Calculated properties

Zr2Ge (P-62m)
functional: r²SCAN
nearest neighbours (Zr–Ge): 2.70 Å

Sr2LaTaO6 (P21/c)
functional: r²SCAN
shear modulus: 59.3 GPa
Young's modulus: 155 GPa
Poisson ratio: 0.31
density: 6.52 g/cm³
hydrostatic bulk modulus: 134 GPa
universal anisotropy index: 0.32